Calculated properties

According to optB88-vdW, In<sub>2</sub>SeI<sub>4</sub> (I4/mmm) has a reciprocal of the direction-averaged inverse hole effective mass of 0.426 m_e, a Hill shear modulus of 6.50 GPa, a Young's modulus (Voigt–Reuss–Hill average) of 16.82 GPa, a C<sub>11</sub> of 31.58 GPa and a C<sub>12</sub> of 7.90 GPa.
At the r2SCAN meta-GGA level, NaTaF6 (Fm-3m) (remark: doubtful) shows a reciprocal of the direction-averaged inverse hole effective mass of 5.300 m_e.
At the r2SCAN meta-GGA level, ScTlGeF6 (P312) shows a reciprocal of the direction-averaged inverse hole effective mass of 2.639 m_e.
According to r2SCAN meta-GGA, NaScS<sub>2</sub> (P-3m1) has a reciprocal of the direction-averaged inverse hole effective mass of 0.508 m_e.